crystal, symmetry, functional, result
Ta₅Nb₇, No. 65, r2SCAN meta-GGA, elastic tensor component C44 36.5 GPa; elastic tensor component C55 34.8 GPa; elastic tensor component C66 29.9 GPa
K₅AmO₅, No. 12, r2SCAN meta-GGA, average Bader charge of K 0.81 e; average Bader charge of Am 2.34 e; average Bader charge of O -1.27 e